Crystal  Space group  Case  Functional  Remark  Result
α-quartz SiO2(10-10) with 7.6 vicinal silanols per nm²  -  Si atom (in C3H9Si; bonded to 3 C, and to O of the surface) of the adsorbed product of the step O-H* + SiMe3(NMe2) → O-SiMe3* + HNMe2, surface coverage 0.76 nm⁻²  r²SCAN ΔSCF on r²SCAN+rVV10 geometries  not checked against measurements; the product may have lower forms  Si 2p3/2 core-level shift (CLS) referenced to Si with one N and 3 C neighbors in the free SiMe3(NMe2) molecule 0.69 eV; initial-state part of the Si 2p3/2 shift (relative to Si bonded to N and 3 C in gaseous SiMe3(NMe2)) 1.19 eV; final-state (screening) part of the Si 2p3/2 shift (relative to Si bonded to N and 3 C in gaseous SiMe3(NMe2)) -0.50 eV
NH2/NH-terminated β-Si3N4(0001) (6.0 NH2 nm⁻², 6.0 NH nm⁻²)  -  band of the symmetric N-H stretch of weakly hydrogen-bonded NH2 bonded to Si (2 modes per cell) at the reacting site after the step N-MoF5* + N2H4 → N-MoF4(NHNH2)* + HF (earlier: MoF6 binds at N-H and loses F as HF; one surface proton had also moved), cell area 1.5 nm²  r²SCAN+rVV10  the product may have lower forms  mean bond length ⟨r⟩ of the stretching bonds 1.011 angstrom; k∥ (Cartesian, interatomic, along the bond) 41.9 eV/Å²; H···N hydrogen-bond length 2.32 angstrom
amorphous In-Ga-Zn-O (In:Ga:Zn = 5:1:6)  -  Zn atom (bonded to 4 O at 1.92 to 2.00 Å), undefected host, quenched structure no. 3  HSE06 on r²SCAN geometries  such values missed their lab check; a learned potential made the glass  ⁶⁷Zn C_Q 11.1 MHz
SiHF3* → SiHF2* + F* on W(110)  -  -  optB88-vdW//rev-vdW-DF2  the same calculation in rev-vdW-DF2 missed its lab check; it probably has a faster way to split; the saddle is mainly another motion than the bond's breaking  activation energy from the adsorbed reactant 0.32 eV; ETS − E(gas-phase reactant) 0.03 eV
CF on F-terminated monoclinic HfO2(-111), 18.3 F per nm²  -  associative (non-dissociative) adsorption at 0.76 nm⁻²  ωB97M-V//r²SCAN+rVV10  not checked against measurements; the surface is metastable, as it has a lower form; at best metastable, as a reacted form is lower in r2SCAN+rVV10; a bond of the surface opens  adsorption energy (negative if bound) -0.94 eV
substitutional Si on Ni sites at the (111) twin boundary of MnP-type NiSi  -  antisite areal density 1/1.14 nm⁻²  r2SCAN meta-GGA  not checked against measurements  segregation energy at the most stable site, relative to a substitutional site in bulk NiSi (negative = favorable segregation) -1.32 eV
perovskite SrTiO3 with 1 Ti vacancy and 2 O vacancies in 4 formula units  -  lowest arrangement found, stress-free, space group P1  HSE06 on r²SCAN+rVV10 geometries  not checked against measurements  theoretical VBM–CBM gap 3.88 eV
Ir on Mo's site in free-standing monolayer 2H-MoS2  -  -  r²SCAN+rVV10  such values missed their lab check  (0/1−) level relative to the valence band maximum 1.45 eV; (0/1−) level's depth below the conduction band minimum 0.32 eV; (0/-1) charge transition level relative to the vacuum level -4.71 eV
amorphous In-Ga-Zn-O (In:Ga:Zn = 2:1:1)  -  O atom (bonded to 2 Ga and 1 Zn; 2.90 Å from the defect) at an O vacancy (charge 0; the missing O was bonded to 2 In and 2 Zn; nearest metals Zn at 1.6 Å, Zn at 1.9 Å, In at 2.1 Å, In at 2.5 Å and Ga at 3.4 Å)  r2SCAN meta-GGA  not checked against measurements; a learned potential made the glass; with the core hole its sign may differ  O 1s binding energy shift in the initial-state approximation, relative to the O mean in the pristine film 0.11 eV; initial-state O 1s core-level binding energy shift relative to the same atom in the defect-free structure 0.04 eV
interstitial H in amorphous In-Ga-Zn oxide (In:Ga:Zn = 2:2:1)  -  168-atom sample no. 5  HSE06 (relaxed in HSE06)  a learned potential made the glass; the activation energy is too high, to judge by measurements  Em (long-range, from the deepest site), q = +1 1.42 eV
gas-phase reaction AlH2(NH2) → AlH2 + NH2  -  -  ωB97M-V//PBE0-D3(BJ)  not checked against measurements  bond dissociation enthalpy at 298 K 465.7 kJ mol⁻¹; ΔGr at 298 K and 1 bar 419 kJ mol⁻¹; ΔGr at 500 K and 1 bar 387 kJ mol⁻¹; ΔGr at 700 K and 1 bar 356 kJ mol⁻¹
an adlayer of CH3O on Si-terminated C54-TiSi2(111)  -  1.36 nm² cell  RPBE//rev-vdW-DF2  not checked against measurements; the surface itself rearranges; may be far too high, as forms that rebuild the surface were set aside  mean energy of formation per adspecies at a surface density of 11.7 nm⁻², relative to CH4(g), H2O(g) and H2(g) 1.32 eV
bare W(110) versus methylated amorphous SiO2 (a model of SiOCH), with 2.8 Si-CH3 and 1.4 OH per nm²  -  initial uptake of tetrakis(dimethylamido)hafnium after the inhibitor trimethoxy(propyl)silane (100 Pa; a full layer wherever it stays), precursor gas at 10 Pa  transition-state theory on rev-vdW-DF2//r²SCAN+rVV10 (no better than guessing on published processes)  this method missed its lab check on sticking probabilities; first steps on ideal surfaces, not a film's selectivity; one patch of a glass that a learned potential made; the slab may have a lower form; this approach missed its lab check on selectivity  log10 of the uptake selectivity for W(110) over SiOCH (ratio of rates) at 150 °C -18.8
RhAl  Pm-3m  randomly placed interstitial C atoms, 6.1 per 100 lattice sites, atoms at rest, averaged over directions  r²SCAN + Kubo-Greenwood on PBEsol geometries  not checked against measurements; over 15% unsure, as the sampled cells differ; a cell changed shape, which a film might not allow  electrical resistivity in the T → 0 limit 86.4 μΩ cm; specific residual resistivity of the defects ρ0/c 14 μΩ cm per % of sites
gallium zinc oxide (amorphous, 5 Ga per 1 Zn)  -  Zn atom (neighbours O at 1.92, 1.92, 2.01 and 2.14 Å; H at 1.86 Å; nearest metal Ga at 2.88 Å; 1.86 Å from the defect) at interstitial H (charge 0; as H on metal; nearest metals Zn at 1.9 Å, Ga at 1.9 Å, Ga at 2.2 Å, Ga at 2.9 Å and Zn at 2.9 Å)  r2SCAN meta-GGA  a learned potential made the glass; the isotropic part lacks core polarization; this form is never the stable one in HSE06  ⁶⁷Zn isotropic hyperfine parameter A_iso -23.2 MHz; principal ⁶⁷Zn HFCC (smallest in magnitude) -12.6 MHz; intermediate-magnitude principal value of the ⁶⁷Zn hyperfine tensor -26.4 MHz; ⁶⁷Zn hyperfine principal value (largest in magnitude) -30.5 MHz
tetragonal P42/nmc HfO2 co-doped with La on 3.12% of cation sites and F on 1.56% of anion sites  -  unstressed, disorder represented by a single Hf31LaO63F quasirandom cell  r2SCAN meta-GGA  not checked against measurements; the tetragonal cell is distorted, and is tetragonal only on average  orientationally averaged ε∞ 4.65
SiHMe3 adsorbed on bare Ti(0001)  -  associative (non-dissociative) adsorption at 0.84 nm⁻²  vdW-DF2  the same calculation in r2SCAN+rVV10 missed its lab check; at best metastable, as a reacted form is lower in r2SCAN+rVV10  adsorption energy (negative if bound) -0.53 eV
wurtzite AlN  -  nearest-neighbor H_i–C_N pair, charge state 0  r2SCAN meta-GGA  such values missed their lab check, which had only other elements  initial-state Al 2p BE shift vs. the perfect crystal (avg. of 3 atoms, 1.9 Å from defect center) -0.10 eV; Al 2p binding energy shift relative to defect-free bulk in the initial-state approximation (single atom 2.5 Å from the defect centre) 0.16 eV; initial-state Al 2p BE shift vs. the perfect crystal (avg. of 3 atoms, 3.1 Å from defect center) 0.06 eV; Al 2p binding energy shift relative to defect-free bulk in the initial-state approximation (single atom 3.3 Å from the defect centre) 0.08 eV; initial-state Al 2p BE shift vs. the perfect crystal (avg. of 2 atoms, 4.8 Å from defect center) -0.06 eV
inverse perovskite Sc3InC  -  r2SCAN lattice parameters and atomic positions  PBEsol + Boltzmann transport with a constant mean free path  not checked against measurements; its Fermi surface is small, so slight doping could change this greatly  orbital MR (B ⊥ I, Bλ = 100 T nm, three-axis average) 5.6 %; orbital MR (B ⊥ I, Bλ = 1000 T nm, three-axis average) 180 %; orbital magnetoresistance with field parallel to current (average of three axes, B times mean free path = 100 T nm) 1.3 %; orbital magnetoresistance with field parallel to current (average of three axes, B times mean free path = 1000 T nm) 11 %
Ru thermal ALD on Ru(0001) with Ru(DMBD)(CO)3 as the precursor and N2H4 as the co-reactant  -  doses: 10 Pa for 2 s then 100 Pa for 10 s, with 5 s purges, dmbd: 2,3-dimethylbutadiene  a mean-field microkinetic model on rev-vdW-DF2 (worse than guessing on published processes)  this model missed its lab check; the model has no sink for the precursor's carbon, so any that stays limits growth; self-limited growth  net growth per cycle (GPC) of Ru at 400 °C 3.0 atoms/nm²
aqueous cleavage of the Si-O bond of Si(CH3)3-OSi(OH)3 (a cluster model of a silylated oxide or low-k film) by acetic acid  -  3 additional explicit H₂O, etchant at 1 mol L⁻¹, associative reaction path  r²SCAN-D4/SMD//B3LYP-D4  this method missed its lab check  Gibbs free energy of association of the separated reactants into the reactant complex at 25 °C 8.2 kJ mol⁻¹; relative Gibbs free energy of TS1 (Si-O bond forming and 2 H transfers, 25 °C, separated reactants set to zero) 115.4 kJ mol⁻¹; ΔGIM relative to the sum of the isolated reactants (adduct intermediate, T = 25 °C) 109.7 kJ mol⁻¹; Gibbs free energy of TS2 (Si–O bond cleavage with H transfer) relative to the separated reactants at 25 °C 110.4 kJ mol⁻¹; ΔG(separated reactants → product complex) at 25 °C 37.5 kJ mol⁻¹
H-covered Ge(110)  -  reaction Si2H6(g) + H* → SiH3* + SiH4(g) (exchange with a surface group; the molecule's Si atom gives one of its own H atoms to the leaving group, and takes the surface's) at a surface Ge atom, 1.36 nm² surface cell  transition-state theory on ωB97M-V//r²SCAN+rVV10 with a CCSD(T) cluster correction  not checked against measurements  log10 r (r in s⁻¹ per free site), from the gas phase at 1 Torr and 300 °C -12.2; log10 r (r in s⁻¹ per free site), from the gas phase at 1 Torr and 400 °C -9.9; log10 r (r in s⁻¹ per free site), from the gas phase at 1 Torr and 500 °C -8.2; log10 of the surface reaction rate constant in s⁻¹, starting from the adsorbed state, at 300 °C -4.3; log10 of the surface reaction rate constant in s⁻¹, starting from the adsorbed state, at 400 °C -1.8; log10 of the surface reaction rate constant in s⁻¹, starting from the adsorbed state, at 500 °C 0.1
gas-phase reaction HfCp(NEtMe)3 → HfCp(NEtMe)2 + NEtMe  -  -  a collision-limit estimate on PBE0-D3(BJ)  not checked against measurements  upper-limit estimate of log10(k∞ / s⁻¹) at T = 200 °C -18.6; upper-limit estimate of log10(k∞ / s⁻¹) at T = 300 °C -11.8; upper-limit estimate of log10(k∞ / s⁻¹) at T = 400 °C -7.0
Si_db (back-bonded to two Si and one O) in the vicinity of the interface of HfO2/SiO2 on a Si(001) substrate (model no. 2)  -  0.5 Å into the Si from interface 4, the lower (001) face of Si against SiO2, total charge 0, reaction: Si• + H2 → Si-H + H  r²SCAN+rVV10 + transition-state theory with a kT/h prefactor  one path at one site in one model; the released atom ends up bonded, not free; the same calculation in HSE06 missed its lab check  log10 of the ZPE-corrected forward rate constant in s⁻¹ at 125 °C 2.5; log10 of the ZPE-corrected forward rate constant in s⁻¹ at 400 °C 7.0; log10 kr (s⁻¹, ZPE-corrected, T = 125 °C) 1.1; log10 kr (s⁻¹, ZPE-corrected, T = 400 °C) 6.2
InGaZnO4 in the amorphous state  -  reaction In-O + H2O → In-OH + H-O of one molecule with one In-O bond, at one 2.27 Å bond picked as typical, with the attacked In bonded to 6 O, and the leaving O to 2 Ga, 1 Zn and 1 In at angles of 95°, 96° and 96° to the bond  PBE0-D3(BJ) on r²SCAN+rVV10 geometries  not checked against measurements; a learned potential made the glass; other bonds change too; the search is unsure in glasses with a metal  insertion energy of the intact molecule from the gas phase to a site beside the bond in the empty glass 0.35 eV
B1 MgO  -  Cu_i, charge state +1  r2SCAN meta-GGA  rough, as an atom is too loosely held to be harmonic  isotropic on-site force constant of Cu 15.5 eV/Å²
TaAs  No. 109  unsupported (112) film with a thickness of 1.12 nm, made, 10 atomic layers thick, inequivalent surfaces, Ta termination on top  PBEsol on rescaled r²SCAN geometries  this method missed its lab check on elements' work functions  average work function of the top and bottom surfaces 4.23 eV
V_O near the GeO2/Ge(001) interface  -  0.6 Å into the amorphous GeO2 from interface 1, total charge +1, reaction: among the atoms of Ge-H-Ge, a step that breaks Ge-H and forms Ge-Ge and O-H  r2SCAN meta-GGA  one path at one site in one model; a more direct path may be much lower; may include a change elsewhere in the stack; more than one step, with one saddle converged; not checked against measurements  forward reaction barrier 1.29 eV
cleavage of the MoH4–H bond in gas-phase MoH5  -  -  ωB97M-V//ωB97X-D3(BJ)  not checked against measurements  ΔE_diss(0 K) 2.07 eV
gaseous GeMeEt⁺  -  doublet, cation of: ethyl(methyl)germanium  ωB97X-D3(BJ)  -  shortest distance from the central germanium atom to a ligand carbon atom 1.932 angstrom; longest Ge(center)–C(ligand) distance 1.952 angstrom; C–Ge–C angle 119 °
indium gallium oxide (amorphous, 1 In per 1 Ga)  -  O atom (bonded to 3 In and 1 Ga; 3.60 Å from the defect) at interstitial H (charge +1; as a hydroxyl; nearest metals In at 2.7 Å, In at 2.7 Å, Ga at 2.8 Å, In at 2.8 Å and In at 2.9 Å)  HSE06 on r²SCAN geometries  such values missed their lab check; a learned potential made the glass; includes a lasting rearrangement of the glass  oxygen-17 quadrupolar coupling C_Q 2.34 MHz
pseudomorphic Rh film on Ru(0001)  -  2 atomic layers thick  r²SCAN+rVV10  -  work function Φ 5.22 eV; shortest distance between the first layer and substrate Ru atoms 2.64 angstrom; q_Bader per atom (first layer) -0.01 e; magnitude of the Hirshfeld spin population N↑ − N↓ per atom in the top layer 0.33 Bohr magnetons; top-layer d-band centroid relative to the Fermi energy -1.80 eV